Simulation summary

formula & space group & functional & N(E_F) with SOC [per eV per atom] \\
\hline
Dy5NiPb3 & P6_3/mcm, hexagonal & r²SCAN & 0.78 \\